With rev-vdW-DF2, we obtain for Ta(HF)(NH)F<sub>2</sub>* decomposition to Ta(NH)F<sub>2</sub>* and HF* over the N-terminated (10-11) facet of epsilon-TaN (remark: freeing the products takes more than this barrier; a reactant or product has no intact minimum) a TS Ta···F distance (bond cleavage) of 2.98 angstrom, a transition-state imaginary-mode wavenumber with immobile slab atoms, sign dropped of 52 cm⁻¹, a total net Bader charge of the adsorbed species in the TS geometry of -0.37 e and a zero-point energy contribution to the forward activation barrier of -0.01 eV.